Simulation summary

cubic ZrRuBi in F-43m, cubic | linear response in PBEsol | EPC constant λ: 0.77
monoclinic NaScSi₂O₆ in C2/c, monoclinic | DFT-r2SCAN (remark: without LO-TO splitting) | top zone-centre optical mode: 1031 1/cm
orthorhombic LiCuS in Cmcm, orthorhombic | r²SCAN+D4 | formation energy from the elements: -0.72 eV atom⁻¹
monoclinic Ag₂GaSe₂I in Cc, monoclinic | r²SCAN+rVV10, averaged at 300 K | average hole effective mass: 0.76 m₀